Computed values

a free-standing ZrO2 slab (parent phase: polar orthorhombic Pca21, orientation: (001), cation layers: 3) (polar along c, both faces bare) was studied in r2SCAN+rVV10 (remark: not checked against measurements; it may have no barrier to the lower form; only metastable), where its average cation Bader charge in cation layer 1 (counted from the positive polar surface) equals 2.59 e, its average cation Bader charge in cation layer 2 (counted from the positive polar surface) equals 2.67 e and its average cation Bader charge in cation layer 3 (counted from the positive polar surface) equals 2.60 e.